DFT results

the Σ13 (510)[001] symmetric tilt grain boundary in fluorite CoSi2; PBEsol + Landauer transport (remark: the same calculation in r2SCAN missed its lab check on pure metals' clean boundaries; its magnetic state is unsure); RA 1.47 fΩ m²; average reflection probability R 54.2 %; Landauer–Büttiker conductance per unit area 0.3692 ×10¹⁵ S/m²